MACE-MPA-0 (machine-learned potential) predicts that a Cu dopant on a Zn site (site 1 of 5) in MgZn₅S₃Se₃ in P3m1 (on 1 of 15 sublattice sites) has a ΔE_sub of 1.2 eV.
GGA-PBE gives a neutral Se vacancy (site 2 of 3) in NbWSe₃Te in P3m1 (24-atom host supercell, chemical potentials taken from the elemental phases) (remark: doubtful: it includes the strain energy of another functional's geometry) a ΔEf of 2.3 eV.
GGA-PBE predicts that the (001) facet of ZrGeSi in C2/c (film thickness 4.5 Å) (remark: doubtful: it includes the strain energy of another functional's geometry) has a surface energy σ of 1.4 J/m2.
LDA predicts that thortveitite-type Y₂Si₂O₇ (remark: doubtful: it includes the strain energy of another functional's geometry) has a formation energy per atom of -3.6 eV per atom.
GGA-PBE predicts that HfCoNiSi₂ in I-4m2 (remark: doubtful: it includes the strain energy of another functional's geometry) has a formation energy per atom of -0.7 eV per atom.
PET-MAD-S 1.6 (machine-learned potential) predicts that Na6O2BrCl in Fm-3m has an atomic volume of 18 Å³ per atom.
r²SCAN gives a neutral Y vacancy in Na3CaYSe4 in P-43m (36-atom cell) a net spin magnetic moment per cell of 3 Bohr magnetons and a largest atomic spin magnetic moment of 0.308 Bohr magnetons.
SevenNet-l3i5 (machine-learned potential) predicts that CoAuSi2 in Pmn21 has an atomic volume of 15 Å³ per atom.
LDA predicts that a neutral Sb vacancy (next to 1 Al and 3 In) in InGaAlSb₃ in P3m1 (24-atom host supercell, chemical potentials taken from the elemental phases) (remark: doubtful: it includes the strain energy of another functional's geometry) has a ΔEf of 2.6 eV.
rev-vdW-DF2 predicts that the (100) facet of t-HfO₂ (film thickness 3.6 Å) has an electron affinity χ of 2.5 eV. When HfO2 (phase not stated) is measured, the electron affinity is 2.7 eV.
LDA predicts that the (111) facet of AuCu3-type NdPt₃ (film thickness 4.7 Å) has a net spin moment of 0.7 μ_B/atom.
LDA predicts that BiSbSeTe₂ in R3m (remark: doubtful: the gap is so narrow that the bands may be crossed or inverted) has a theoretical bandgap of 0.1 eV.
r²SCAN gives Pb2MoWO8 in I-4 an atomic volume of 15 Å³ per atom.
PBE0@PBE predicts that a 2D sheet of InGaSSe in R3m (1-layer) (remark: doubtful) has an electron affinity χ of 3.3 eV.
GGA-PBE gives BaCaZnN₂ in Cmcm a ρ of 4.535 g/cc, an avg. NN distance rNN of 2.110 Å, a lattice parameter a of 5.647 Å, a unit-cell parameter b of 12.89 Å, a lattice constant c of 5.449 Å and a mean nearest-neighbour (NN) distance of calcium for a coordination number of 5 of 2.695 Å.
GGA-PBE predicts that a (10-10) film of GaSb (about 11 Å thick) has a VBM depth below vacuum of 4.5 eV.
r²SCAN gives ordered PbTe₀.₅S₀.₅ in P4/mmm an atomic volume of 31 Å³ per atom.
r²SCAN gives ScGaAl₂P₄ in P4/mmm an atomic volume of 17 Å³ per atom.
PET-MAD-S 1.6 (machine-learned potential) gives TiTaCN in R3m an atomic volume of 10 Å³ per atom.
rev-vdW-DF2 gives Sn₂Ge₄Se₃Te₃ in Cm (remark: doubtful: the gap is so narrow that the bands may be inverted) an effective mass of electrons of 0.19 mₑ.
GGA-PBE predicts that a neutral Si interstitial in GeSi5N8 in Pm (28-atom cell) has a theoretical largest spacing between adjacent energy levels near the Fermi level of 1.787 eV and a theoretical occupied-unoccupied gap of 0.842 eV.
GGA-PBE gives a neutral Al antisite on the P site in Al₂NP in P3m1 (36 atoms per supercell) a mean radial displacement of the defect's first coordination shell (positive outward) of 0.030 Å and a largest displacement magnitude among host-lattice atoms of 0.455 Å.
GGA-PBE predicts that HfZrTa₂Nb₂V₂C₈ in R3m (remark: doubtful: it includes the strain energy of another functional's geometry) has a formation energy per atom of -0.6 eV per atom.
GGA-PBEsol predicts that a neutral C vacancy in Hf₃C₂N in I4/mmm (30 atoms per supercell) has a mean radial displacement of the defect's first coordination shell (positive outward) of 0.078 Å and a largest displacement magnitude among host-lattice atoms of 0.106 Å.